{"formula": "TiNbSe", "sg": "P4/nmm, tetragonal", "xc": "HSE06", "computed band gap [eV]": 0.00}
{"formula": "Tl2ErBr5", "sg": "C2/c, monoclinic", "xc": "HSE06", "remark": "4f levels left out", "computed band gap [eV]": 4.09}
{"formula": "NiZr2S4", "sg": "C2/m, monoclinic", "xc": "HSE06", "computed band gap [eV]": 0.00}
{"formula": "CsLaPo2", "sg": "R-3m, rhombohedral", "xc": "HSE06", "computed band gap [eV]": 1.91}